DFT results

crystal & symmetry & system & functional & remark & principal component of A(¹⁷O) with the smallest absolute value [MHz] & ¹⁷O HFC principal value A$_{ii}$ (second largest in magnitude) [MHz] & ¹⁷O principal hyperfine coupling constant (largest in magnitude) [MHz] & core-polarization contribution to the ¹⁷O isotropic hyperfine coupling constant [MHz] \\
\hline
quartz (SiO$_2$) & No. 154 & Hf$_{Si}$-O$_{i}$ complex, charge -1, spin 1/2, about C1 symmetry, nucleus: O with 1 Si at 1.79 Å, 1 Hf at 2.04 Å and 1 O at 2.05 Å, part of the defect and with the most spin & HSE & - & 65.8 & 66.4 & -220 & 82.1 \\
monoclinic HfO$_2$ & - & Mg$_{Hf}$-v$_{O}$ complex, charge +1, spin 1/2, on the O site with 3 Hf at a mean 2.08 Å, about C1 symmetry, nucleus: O with 1 Mg at 2.18 Å and 2 Hf at 2.18 to 2.28 Å, with the most spin & HSE & this charge is never the stable one & 77.7 & 79.1 & -292 & 105 \\